Relaxed structures from a DFT study of Sc on Ga's site next to a vacancy of N in GaN (P63mc)

They can include metastable forms, forms that only their symmetry keeps from distorting, and reference structures, such as a clean host or a free molecule. Many lattices were held, and may come from another functional. Learned potentials proposed many of the starting structures, and made any amorphous part.

A supercell with the defect (77 Ga, 77 N and 1 Sc atoms, charge +1), relaxed in r2SCAN:
155
Lattice="11.1438 -2.7574 5.1846 -1.592 -8.2721 10.3692 6.3679 -5.5148 -10.3692" pbc="T T T"
N 7.964 -6.439 -8.395
Ga 6.358 -7.354 -7.78
N 6.356 -7.357 -5.828
N 12.746 -7.357 -5.829
N 4.778 -4.596 -5.822
N 9.552 -7.378 -5.739
Ga 6.362 -9.19 -5.192
Ga 4.765 -6.432 -5.184
Ga 7.925 -6.415 -5.193
Ga 11.18 -6.415 -5.193
N 6.402 -9.185 -3.235
N 12.698 -9.185 -3.234
N 15.908 -9.19 -3.232
N 4.756 -6.432 -3.233
N 7.899 -6.395 -3.246
N 11.204 -6.395 -3.246
N 3.18 -3.678 -3.229
N 6.357 -3.664 -3.23
Sc 9.552 -7.441 -2.68
Ga 7.969 -10.152 -2.612
Ga 11.131 -10.155 -2.611
Ga 4.779 -10.115 -2.593
Ga 14.321 -10.114 -2.592
Ga 15.931 -7.351 -2.59
Ga 6.337 -7.337 -2.585
Ga 12.765 -7.338 -2.585
Ga 4.771 -4.592 -2.59
Ga 7.946 -4.569 -2.588
N 7.974 -10.105 -0.663
N 11.129 -10.106 -0.662
N 6.373 -12.87 -0.637
N 4.782 -10.111 -0.645
N 14.319 -10.11 -0.643
N 3.181 -7.353 -0.64
N 6.365 -7.351 -0.638
N 9.551 -7.355 -0.622
N 12.738 -7.35 -0.638
N 4.775 -4.595 -0.634
N 7.959 -4.592 -0.637
N 11.144 -4.594 -0.637
N 3.184 -1.84 -0.631
Ga 4.779 -11.95 -0.001
Ga 7.964 -11.955 -0.002
Ga 11.144 -11.958 -0.002
Ga 14.327 -11.949 -0.002
Ga 3.186 -9.192 -0.005
Ga 6.367 -9.188 -0.007
Ga 9.552 -9.19 0.024
Ga 12.734 -9.185 -0.005
Ga 4.77 -6.434 0.002
Ga 7.954 -6.428 0.006
Ga 11.148 -6.429 0.009
Ga 14.332 -6.433 0.005
Ga 3.183 -3.677 0.004
Ga 6.367 -3.677 0.004
Ga 1.595 -0.923 0.012
N 7.963 -11.945 1.946
N 11.148 -11.947 1.947
N 3.188 -9.195 1.948
N 6.374 -9.195 1.944
N 12.725 -9.193 1.946
N 9.544 -14.71 1.974
N 4.783 -11.95 1.95
N 14.338 -11.949 1.951
N 9.551 -9.194 1.962
N 1.594 -6.433 1.955
N 4.775 -6.439 1.955
N 7.958 -6.432 1.957
N 11.146 -6.432 1.96
N 3.184 -3.677 1.969
N 6.367 -3.679 1.958
N 9.553 -3.676 1.955
Ga 6.372 -12.862 2.59
Ga 9.554 -12.861 2.588
Ga 12.74 -12.868 2.591
Ga 4.78 -10.11 2.589
Ga 7.959 -10.112 2.598
Ga 11.142 -10.112 2.598
Ga 14.315 -10.109 2.592
Ga 3.182 -7.36 2.587
Ga 6.371 -7.358 2.588
Ga 12.734 -7.354 2.596
Ga 9.552 -7.349 2.592
Ga 1.588 -4.6 2.581
Ga 4.778 -4.603 2.581
Ga 7.962 -4.595 2.594
Ga 11.144 -4.594 2.599
Ga 3.183 -1.847 2.612
Ga 6.374 -1.839 2.588
N 14.333 -15.625 4.543
N 6.372 -12.862 4.54
N 9.554 -12.862 4.538
N 12.738 -12.868 4.542
N 1.591 -10.113 4.544
N 4.778 -10.111 4.542
N 7.962 -10.112 4.547
N 11.144 -10.11 4.547
N 3.183 -7.362 4.541
N 6.373 -7.361 4.542
N 9.553 -7.353 4.546
N 7.959 -4.596 4.549
N 12.738 -7.354 4.55
N 1.586 -4.611 4.552
N 4.781 -4.612 4.552
N 11.146 -4.594 4.554
Ga 12.746 -14.705 5.183
Ga 4.776 -11.946 5.186
Ga 7.963 -11.948 5.186
Ga 11.15 -11.946 5.185
Ga 3.184 -9.201 5.182
Ga 6.37 -9.198 5.186
Ga 9.552 -9.191 5.186
Ga 12.735 -9.192 5.185
Ga 1.587 -6.46 5.176
Ga 4.78 -6.462 5.173
Ga 7.961 -6.436 5.181
Ga 11.144 -6.436 5.184
Ga 3.184 -3.737 5.157
Ga 6.373 -3.676 5.177
Ga 9.552 -3.675 5.184
N 12.754 -14.706 7.135
N 7.96 -11.948 7.139
N 11.155 -11.937 7.136
N 3.179 -9.199 7.136
N 6.365 -9.194 7.139
N 9.55 -9.189 7.139
N 1.597 -6.451 7.13
N 4.768 -6.453 7.129
N 7.954 -6.432 7.136
N 11.143 -6.435 7.141
Ga 12.741 -12.866 7.775
Ga 9.566 -12.841 7.781
Ga 1.59 -10.116 7.783
Ga 4.77 -10.107 7.783
Ga 7.96 -10.109 7.777
Ga 11.144 -10.105 7.774
Ga -0.01 -7.364 7.78
Ga 3.182 -7.378 7.782
Ga 6.376 -7.364 7.779
Ga 9.549 -7.352 7.775
N 4.773 -10.108 9.738
N 7.959 -10.109 9.73
N 11.139 -10.116 9.729
N 3.185 -7.36 9.732
N 6.368 -7.351 9.728
N 9.552 -7.353 9.731
Ga 11.144 -11.954 10.372
Ga 7.96 -11.946 10.371
Ga 3.18 -9.198 10.382
Ga 6.368 -9.192 10.37
Ga 9.55 -9.193 10.368
N 11.145 -11.952 12.325
N 6.37 -9.19 12.321
N 9.556 -9.191 12.321
Ga 7.96 -10.111 12.961
